Computed values

rock-salt KCl in Fm-3m, (001) surface, 9.4 Å film | DFT-r2SCAN | electron affinity: 0.74 eV [experimental value: KCl (Fm-3m): electron affinity = 0.413 eV]
GaIn2P3 in I-4m2, No. 119 | DFT-PBEsol | volume: 23.5 A^3/atom
BaGe3 in P63/mmc, (10-11) surface, 3.8 Å film | DFT-PBEsol | theoretical E_gap: 0.53 eV [experimental value: bulk BaGe3 (P63/mmc): band gap = 0 eV (a metal, no gap)]
MnCrAs2, (010)-oriented film, with a thickness of about 12 Å, orientation given in the ordered crystal's own axes | DFT-PBE | electron work function: 3.78 eV
MoTiGeSi3 in C2, No. 5, (100) face, 8.3 Å thick film | DFT-PBEsol | average nearest-neighbor distance: 2.516 Å | extent of the slab's atomic coordinates along the surface normal: 6.568 Å | minimum atomic pair distance r_min: 2.457 Å
SnTi4GeO12 in C222, No. 21 | DFT-PBEsol | electron effective mass: 2.44 m0
In2TeSe in R3m, No. 160, freestanding sheet, 1L nanosheet | PBE+D4 | hole effective mass m_h* harmonically averaged over directions: 0.221 m0
FeB-type hafnium monosilicide, (100) face, 3.4 Å thick film | r2SCAN+rVV10 | electron work function: 3.09 eV
MnP-type nickel monosilicide, (001) face, 8.3 Å thick film | DFT-PBEsol | surface formation energy: 2.14 J/m²
MgSr2BaGe2O8 in P-3m1, No. 164 | r2SCANh | theoretical widest gap in the density of states around E_F: 5.321 eV | theoretical energy separation between the highest filled and lowest empty states: 5.321 eV
MoNbSe4 in P-6m2, No. 187, Bi_Mo defect, substituted fraction x = 1/4 | DFT (LDA) | density of states N(E) averaged over approximately E_F ± 0.4 eV: 0.623 states/eV per atom
TiZr2HfN4 in Pmm2, No. 25 | optB88-vdW (remark: doubtful: it includes the strain energy of another functional's geometry) | E_form: -1.96 eV/atom
GeSi5C5Sn in P3m1 | r2SCAN+SOC | density of states N(E) averaged over approximately E_F ± 0.4 eV: 0.112 states/eV per atom
Ge2N2O in Cc, No. 9, (010) face, 8.1 Å thick film | DFT-PBE | valence band maximum below the vacuum level: 6.61 eV
geversite (platinum diantimonide), (001) face, 13.1 Å thick film | DFT-PBE | electron affinity: 4.53 eV
CuAu-ordered Ga2PAs in P-4m2, neutral P-on-As antisite, 32-atom cell | DFT-PBE | average displacement of first-nearest-neighbor atoms away from the defect site: -0.068 Å | greatest distance moved by any host atom: 0.068 Å